AM05 predicts that Cd4MgZnSe2Te4 (space group P3m1) (remark: doubtful: it includes the strain energy of another functional's geometry) has a formation enthalpy of -0.55 eV atom⁻¹.
PBE+D3 gives Bi4Sb2Te9 (space group C2/m) (remark: doubtful: it includes the strain energy of another functional's geometry) a formation enthalpy of -0.20 eV atom⁻¹.